{"compound": "AsBiIr", "space_group": "P21/c", "method": "r²SCAN", "ΔHf [eV per atom]": -0.33}
{"compound": "PdPtTiZn", "space_group": "F-43m", "method": "r²SCAN", "ΔHf [eV per atom]": -0.75}
{"compound": "Au2BaGaSi", "space_group": "P4/nmm", "method": "r²SCAN", "ΔHf [eV per atom]": -0.56}
{"compound": "Co2GaZn", "space_group": "P4/mmm", "method": "r²SCAN", "ΔHf [eV per atom]": -0.06}
{"compound": "MnNaO4Pb", "space_group": "Imma", "method": "r2SCAN+U", "ΔHf [eV per atom]": -1.59}
{"compound": "C18H4N2O4", "space_group": "P21/c", "method": "r2SCAN+rVV10", "ΔHf [eV per atom]": -0.04}
{"compound": "Ba2MgSr8", "space_group": "C2/m", "method": "r²SCAN", "ΔHf [eV per atom]": 0.02}
{"compound": "Ac6AsP5", "space_group": "C2/m", "method": "r2SCAN+rVV10", "ΔHf [eV per atom]": -1.75}